| crystal | system | functional | D(E) averaged from about 0.2 eV below to about 0.2 eV above E$_F$ [states/eV per atom] | spin polarisation in the vicinity of the Fermi level [%] | maximum spin magnetic moment on a single atom [μB] |
|---|---|---|---|---|---|
| C$_3$Nb$_4$V$_2$ | film, in (10$\bar{1}$0) orientation,, about 9 Å thick ({11-20} on the underlying hexagonal axes), with W for the outermost Nb | vdW-DF | 0.741 | -5.64 | 0.523 |